According to r²SCAN, the vacancy–H complex (V$_\text{In}$–H$_\text{i}$) in IGZO (InGaZnO$_{4}$) (P2/m, monoclinic) (cation-ordered model, 6-fold O-coordinated In site, mean neighbour distance 2.19 Å, spin moment 2 μB at charge +2 and 1 μB at charge +1) (remark: the same atoms are lower as another defect; one charge would lose its carrier to a band; this method missed its lab check) has a transition level ε(2+/+) measured from the VBM of -0.12 eV and a transition level ε(2+/+) measured down from the CBM of 1.91 eV. According to HSE06, a substitutional Ga impurity at the In site in c-indium oxide (ground-state structure at each charge state q) (remark: not checked against measurements) has a transition level ε(+/0) measured from the VBM of 0.23 eV, a shift per unit pressure of the (+1/0) defect level measured from the valence band edge, E$_{T}$ − E$_{V}$ of -13 meV/GPa and a pressure derivative of the (+1/0) level depth below the conduction-band minimum of 50 meV/GPa.